According to HSE06 with spin–orbit coupling, electron transport in rhombohedral ordered In0.2Ga0.8Sb (R3m) has a 300 K Seebeck coefficient when doped to 1e+18 carriers per cubic centimeter of -100 μV K⁻¹, a 300 K Seebeck coefficient when doped to 1e+19 carriers per cubic centimeter of -85 μV K⁻¹ and a 300 K Seebeck coefficient when doped to 1e+20 carriers per cubic centimeter of -64 μV K⁻¹.

According to HSE06 with spin–orbit coupling, electrons in CaB4O6F2 (P-1) has a 300 K Seebeck coefficient when doped to 1e+18 carriers per cubic centimeter of -441 μV K⁻¹, a 300 K Seebeck coefficient when doped to 1e+19 carriers per cubic centimeter of -247 μV K⁻¹ and a 300 K Seebeck coefficient when doped to 1e+20 carriers per cubic centimeter of -88 μV K⁻¹.

At the HSE06 with spin–orbit coupling level, electron transport in monoclinic Ba8In8O19 (Cm) shows a 300 K Seebeck coefficient when doped to 1e+18 carriers per cubic centimeter of -413 μV K⁻¹, a 300 K Seebeck coefficient when doped to 1e+19 carriers per cubic centimeter of -221 μV K⁻¹, a 300 K Seebeck coefficient when doped to 1e+20 carriers per cubic centimeter of -73 μV K⁻¹ and a 300 K Seebeck coefficient when doped to 1e+21 carriers per cubic centimeter of -11 μV K⁻¹.

According to r2SCAN with spin–orbit coupling, hole carriers in Suzuki phase Br8Li6Mg has a 300 K Seebeck coefficient when doped to 1e+18 carriers per cubic centimeter of 659 μV K⁻¹, a 300 K Seebeck coefficient when doped to 1e+19 carriers per cubic centimeter of 461 μV K⁻¹, a 300 K Seebeck coefficient when doped to 1e+20 carriers per cubic centimeter of 268 μV K⁻¹ and a 300 K Seebeck coefficient when doped to 1e+21 carriers per cubic centimeter of 102 μV K⁻¹.